Relaxed structures from a DFT study of these cases:
- the reaction Mg* + F* + HCl(g) → MgCl* + HF(g) at a top Mg atom (originally bonded to 3 O and 3 F) on fluorinated MgO(111), with 13.1 F per nm²
- the reaction MgCl* + F* → Mg vacancy + MgFCl(g) at a top Mg atom (originally bonded to 3 O and 3 F) on fluorinated MgO(111), with 13.1 F per nm²
- the reaction Mg* + 2 F* → Mg vacancy + MgF2(g) at a top Mg atom (originally bonded to 3 O and 3 F) on fluorinated MgO(111), with 13.1 F per nm²
- the reaction Mg* + 2 F* + HCl(g) → Mg vacancy + MgFCl(g) + HF(g) at a top Mg atom (originally bonded to 3 O and 3 F) on fluorinated MgO(111), with 13.1 F per nm²
- the reaction Mg* + F* + SiCl4(g) → MgCl* + SiFCl3(g) at a top Mg atom (originally bonded to 3 O and 3 F) on fluorinated MgO(111), with 13.1 F per nm²
- the reaction Mg* + 2 F* + SiCl4(g) → Mg vacancy + MgFCl(g) + SiFCl3(g) at a top Mg atom (originally bonded to 3 O and 3 F) on fluorinated MgO(111), with 13.1 F per nm²
- a top Mg atom (originally bonded to 3 O and 3 F) carrying 1 Cl (the surface has 1 F fewer) on fluorinated MgO(111), with 13.1 F per nm²

They can include metastable forms and reference structures, such as a clean host or a free molecule. Learned potentials proposed many of the starting structures, and made any amorphous part.

A slab (F32Mg48O32), relaxed in r2SCAN+rVV10 with the first 32 atoms held:
112
Lattice="11.8655 0 0 -5.9328 10.2758 0 0 0 27.5" pbc="T T F"
F -0.003 1.714 6
F 2.963 1.714 6
F 5.93 1.714 6
F 8.896 1.714 6
F -1.486 4.283 6
F 1.48 4.283 6
F 4.447 4.283 6
F 7.413 4.283 6
F -2.969 6.852 6
F -0.003 6.852 6
F 2.963 6.852 6
F 5.93 6.852 6
F -4.452 9.421 6
F -1.486 9.421 6
F 1.48 9.421 6
F 4.447 9.421 6
Mg 2.963 0.002 6.96
Mg 5.93 0.002 6.96
Mg 8.896 0.002 6.96
Mg 11.863 0.002 6.96
Mg 1.48 2.571 6.96
Mg 4.447 2.571 6.96
Mg 7.413 2.571 6.96
Mg 10.379 2.571 6.96
Mg -0.003 5.14 6.96
Mg 2.963 5.14 6.96
Mg 5.93 5.14 6.96
Mg 8.896 5.14 6.96
Mg -1.486 7.708 6.96
Mg 1.48 7.708 6.96
Mg 4.447 7.708 6.96
Mg 7.413 7.708 6.96
O 1.48 0.858 8.176
O 4.447 0.858 8.176
O 7.413 0.858 8.176
O 10.379 0.858 8.176
O -0.003 3.427 8.177
O 2.963 3.427 8.176
O 5.93 3.427 8.176
O 8.896 3.427 8.176
O -1.486 5.996 8.177
O 1.48 5.996 8.176
O 4.446 5.996 8.176
O 7.413 5.996 8.176
O -2.969 8.565 8.176
O -0.003 8.565 8.176
O 2.964 8.565 8.176
O 5.93 8.565 8.176
Mg -0.003 1.714 9.388
Mg 2.963 1.715 9.388
Mg 5.93 1.714 9.388
Mg 8.896 1.714 9.388
Mg -1.486 4.283 9.388
Mg 1.48 4.283 9.388
Mg 4.447 4.283 9.388
Mg 7.413 4.283 9.388
Mg -2.97 6.852 9.388
Mg -0.003 6.852 9.388
Mg 2.963 6.852 9.388
Mg 5.93 6.852 9.388
Mg -4.453 9.421 9.388
Mg -1.486 9.421 9.388
Mg 1.48 9.421 9.388
Mg 4.447 9.421 9.388
O 2.963 0.002 10.6
O 5.93 0.002 10.6
O 8.896 0.002 10.6
O 11.863 0.002 10.6
O 1.48 2.571 10.6
O 4.446 2.571 10.6
O 7.413 2.57 10.6
O 10.38 2.571 10.6
O -0.003 5.14 10.6
O 2.963 5.14 10.6
O 5.93 5.14 10.6
O 8.896 5.139 10.6
O -1.486 7.708 10.6
O 1.48 7.709 10.6
O 4.447 7.708 10.6
O 7.413 7.708 10.6
Mg 1.481 0.858 11.815
Mg 4.447 0.858 11.815
Mg 7.413 0.859 11.816
Mg 10.379 0.858 11.815
Mg -0.003 3.427 11.816
Mg 2.963 3.427 11.816
Mg 5.929 3.427 11.816
Mg 8.896 3.427 11.815
Mg -1.486 5.996 11.815
Mg 1.48 5.996 11.815
Mg 4.447 5.996 11.816
Mg 7.413 5.996 11.816
Mg -2.969 8.565 11.815
Mg -0.003 8.565 11.816
Mg 2.963 8.565 11.816
Mg 5.93 8.565 11.816
F -0.003 1.714 12.776
F 2.963 1.714 12.776
F 5.93 1.714 12.776
F 8.896 1.714 12.776
F -1.486 4.283 12.776
F 1.48 4.283 12.776
F 4.446 4.283 12.776
F 7.413 4.283 12.776
F -2.97 6.852 12.776
F -0.003 6.852 12.776
F 2.963 6.853 12.776
F 5.93 6.852 12.776
F -4.452 9.421 12.776
F -1.486 9.421 12.776
F 1.48 9.421 12.776
F 4.447 9.421 12.776

A slab (ClF31Mg48O32), relaxed in r2SCAN+rVV10 with the first 32 atoms held:
112
Lattice="11.8655 0 0 -5.9328 10.2758 0 0 0 27.5" pbc="T T F"
F -0.003 1.714 6
F 2.963 1.714 6
F 5.93 1.714 6
F 8.896 1.714 6
F -1.486 4.283 6
F 1.48 4.283 6
F 4.447 4.283 6
F 7.413 4.283 6
F -2.969 6.852 6
F -0.003 6.852 6
F 2.963 6.852 6
F 5.93 6.852 6
F -4.452 9.421 6
F -1.486 9.421 6
F 1.48 9.421 6
F 4.447 9.421 6
Mg 2.963 0.002 6.96
Mg 5.93 0.002 6.96
Mg 8.896 0.002 6.96
Mg 11.863 0.002 6.96
Mg 1.48 2.571 6.96
Mg 4.447 2.571 6.96
Mg 7.413 2.571 6.96
Mg 10.379 2.571 6.96
Mg -0.003 5.14 6.96
Mg 2.963 5.14 6.96
Mg 5.93 5.14 6.96
Mg 8.896 5.14 6.96
Mg -1.486 7.708 6.96
Mg 1.48 7.708 6.96
Mg 4.447 7.708 6.96
Mg 7.413 7.708 6.96
O 1.481 0.859 8.174
O 4.447 0.863 8.179
O 7.413 0.858 8.174
O 10.379 0.858 8.173
O -0.002 3.427 8.174
O 2.965 3.428 8.184
O 5.928 3.428 8.184
O 8.895 3.427 8.174
O -1.486 5.996 8.172
O 1.484 5.994 8.179
O 4.447 5.994 8.184
O 7.409 5.994 8.179
O -2.969 8.565 8.172
O -0.004 8.564 8.172
O 2.964 8.564 8.174
O 5.93 8.564 8.174
Mg -0.003 1.714 9.381
Mg 2.963 1.714 9.391
Mg 5.93 1.713 9.391
Mg 8.896 1.714 9.381
Mg -1.486 4.287 9.382
Mg 1.48 4.284 9.391
Mg 4.447 4.283 9.409
Mg 7.413 4.283 9.391
Mg -2.97 6.852 9.388
Mg -0.003 6.852 9.387
Mg 2.963 6.853 9.391
Mg 5.93 6.853 9.391
Mg -4.45 9.419 9.382
Mg -1.486 9.421 9.388
Mg 1.477 9.419 9.382
Mg 4.447 9.422 9.381
O 2.964 0 10.591
O 5.929 0 10.591
O 8.897 0.002 10.589
O 11.862 0.002 10.589
O 1.475 2.568 10.595
O 4.446 2.583 10.634
O 7.418 2.567 10.595
O 10.379 2.569 10.59
O -2.969 5.141 10.591
O -0.004 5.141 10.591
O 2.974 5.133 10.634
O 5.919 5.133 10.634
O -4.451 7.709 10.591
O -1.486 7.708 10.594
O 1.479 7.709 10.591
O 4.447 7.714 10.595
Mg 1.47 0.847 11.805
Mg 7.424 0.848 11.805
Mg 4.447 0.855 11.827
Mg 10.379 0.858 11.807
Mg -0.018 3.423 11.805
Mg 2.922 3.403 11.831
Mg 5.971 3.403 11.831
Mg 8.911 3.423 11.805
Mg -1.486 5.996 11.812
Mg 1.478 5.997 11.827
Mg 4.447 6.044 11.831
Mg 7.416 5.997 11.828
Mg -2.969 8.564 11.812
Mg -0.003 8.565 11.812
Mg 2.959 8.58 11.805
Mg 5.934 8.579 11.805
F -0.009 1.711 12.765
F 2.936 1.672 12.771
F 5.957 1.672 12.771
F 8.902 1.711 12.766
F -1.486 4.284 12.769
F 1.429 4.28 12.771
F 7.463 4.28 12.771
F -2.964 6.855 12.773
F -0.008 6.855 12.773
F 2.941 6.897 12.771
F 5.952 6.897 12.771
F -4.451 9.42 12.769
F -1.486 9.414 12.773
F 1.479 9.421 12.769
F 4.447 9.428 12.766
Cl 4.446 4.284 13.49

A slab (F30Mg47O32), relaxed in r2SCAN+rVV10 with the first 32 atoms held:
109
Lattice="11.8655 0 0 -5.9328 10.2758 0 0 0 27.5" pbc="T T F"
F -0.003 1.714 6
F 2.963 1.714 6
F 5.93 1.714 6
F 8.896 1.714 6
F -1.486 4.283 6
F 1.48 4.283 6
F 4.447 4.283 6
F 7.413 4.283 6
F -2.969 6.852 6
F -0.003 6.852 6
F 2.963 6.852 6
F 5.93 6.852 6
F -4.452 9.421 6
F -1.486 9.421 6
F 1.48 9.421 6
F 4.447 9.421 6
Mg 2.963 0.002 6.96
Mg 5.93 0.002 6.96
Mg 8.896 0.002 6.96
Mg 11.863 0.002 6.96
Mg 1.48 2.571 6.96
Mg 4.447 2.571 6.96
Mg 7.413 2.571 6.96
Mg 10.379 2.571 6.96
Mg -0.003 5.14 6.96
Mg 2.963 5.14 6.96
Mg 5.93 5.14 6.96
Mg 8.896 5.14 6.96
Mg -1.486 7.708 6.96
Mg 1.48 7.708 6.96
Mg 4.447 7.708 6.96
Mg 7.413 7.708 6.96
O 1.483 0.856 8.17
O 4.444 0.86 8.193
O 7.411 0.857 8.176
O 10.379 0.864 8.17
O -0.009 3.424 8.171
O 2.965 3.413 8.171
O 5.93 3.418 8.178
O 8.901 3.424 8.17
O -1.486 5.997 8.177
O 1.472 5.998 8.167
O 4.449 5.994 8.184
O 7.421 6.001 8.177
O -2.972 8.566 8.193
O -0.011 8.569 8.186
O 2.958 8.571 8.167
O 5.943 8.57 8.171
Mg 7.429 4.274 9.337
Mg -0.009 1.718 9.379
Mg 2.953 1.716 9.368
Mg 5.939 1.705 9.369
Mg 8.902 1.705 9.383
Mg -1.476 4.282 9.383
Mg 1.462 4.297 9.361
Mg 4.437 4.343 9.44
Mg -2.958 6.849 9.369
Mg 0.018 6.846 9.4
Mg 5.873 6.831 9.439
Mg -4.459 9.429 9.368
Mg -1.481 9.418 9.403
Mg 1.496 9.406 9.4
Mg 4.426 9.431 9.361
Mg 3.001 6.831 9.469
O 0.007 0.034 10.579
O 2.957 0.005 10.619
O 5.92 0.017 10.617
O 8.897 0.018 10.604
O 1.457 2.545 10.579
O 7.439 2.556 10.584
O 10.378 2.572 10.601
O -2.943 5.124 10.584
O -0.016 5.131 10.605
O 2.884 5.071 10.551
O 6.017 5.089 10.576
O -1.504 7.709 10.617
O 1.479 7.709 10.605
O 4.466 7.811 10.551
O 4.448 2.62 10.661
O 7.371 7.682 10.661
Mg 2.874 3.441 11.68
Mg 6.013 3.427 11.677
Mg 7.454 5.924 11.677
Mg 5.873 8.635 11.68
Mg 7.425 0.843 11.815
Mg 1.474 0.861 11.817
Mg 4.45 0.869 11.83
Mg 10.366 0.86 11.81
Mg -0.011 3.437 11.81
Mg 8.913 3.417 11.808
Mg -1.467 5.993 11.815
Mg -2.977 8.556 11.829
Mg 0.02 8.552 11.835
Mg 1.579 5.997 11.854
Mg 3.012 8.477 11.855
F -0.008 1.717 12.775
F 8.891 1.726 12.789
F 2.968 1.781 12.767
F 5.93 1.793 12.769
F 1.501 4.246 12.789
F -1.499 4.282 12.788
F 7.376 4.304 12.779
F -3.038 6.813 12.769
F -0.008 6.836 12.778
F -4.508 9.383 12.766
F -1.494 9.426 12.791
F 1.493 9.433 12.778
F 4.489 9.421 12.789
F 2.876 6.903 12.895
